HSE06 (partly with r²SCAN force constants) + T-matrix and Boltzmann transport gives the point defect Fe_B in c-BN (charge -2, 3 unpaired electrons, no free-carrier scattering, 1e20 defects/cm³) (remark: the same calculation in r2SCAN missed its lab check on dopants that give free carriers; the defect's scattering is probably a little low; leaves out scattering by the defect's spin or reorientation; from a small supercell, whose images affect the defect strongly) a lattice thermal conductivity at room temperature with a boundary scattering length of 20 nm of 54.4 W/m·K, a lattice thermal conductivity at room temperature with a boundary scattering length of 100 nm of 126 W/m·K and a lattice thermal conductivity at room temperature with a boundary scattering length of 1000 nm of 215 W/m·K. HSE06 (partly with r²SCAN force constants) + T-matrix predicts that the point defect Si_In in rhombohedral ZnInGaO₄ (zinc indium gallium oxide) in R3m, rhombohedral (ordered model, charge +1) (remark: not checked against measurements; the defect's scattering is probably a little low; a charged defect's resonance can depend on the cell's size; the real, disordered material conducts heat much less well) has a lowest phonon scattering resonance frequency (sharp or broad) from phase-shift analysis of 2.7 THz. binary-encounter-Bethe (BEB) theory on G0W0 levels//ωB97X-D3(BJ) gives gaseous WF5(NiPr2) (name: (diisopropylamido)pentafluorotungsten) (remark: not checked against measurements) a peak electron-impact TICS of 28.1 Å² and a peak position of the electron-impact ionization cross section of 90 eV. r²SCAN on PBEsol geometries predicts that randomly distributed substitutional Zr on W sites in cubic W in Im3̄m, cubic (6.0 per 100 lattice sites) has a density of states at the Fermi level of 0.36 states/(eV atom).